* Heusler YAu₂In, r2SCAN structure: DFT (PBEsol) average Fermi velocity 9.18 ×10⁵ m/s
* TaFeP in Pnma, r2SCAN structure, axes b < a < c: r²SCAN + SOC average Fermi velocity 2.60 ×10⁵ m/s
* Hf₂Ga₃ in Fdd2, r2SCAN structure, axes c < a < b: hybrid DFT (HSE06) average Fermi velocity 5.62 ×10⁵ m/s
* thiospinel CuIr₂S₄ in Fd-3m, r2SCAN structure: hybrid DFT (HSE06) average Fermi velocity 2.94 ×10⁵ m/s
* orthorhombic SrNbO₃, r2SCAN structure, axes a < c < b: DFT (PBEsol) average Fermi velocity 6.61 ×10⁵ m/s
* Pt₅InAs in P4/mmm, r2SCAN structure: DFT (r2SCAN) average Fermi velocity 7.69 ×10⁵ m/s
* K₃Hg₁₁ in Immm, r2SCAN structure, axes a < b < c: LAK average Fermi velocity 6.60 ×10⁵ m/s
* PdAl₂ in Fm-3m, r2SCAN structure: r²SCAN + SOC average Fermi velocity 11.6 ×10⁵ m/s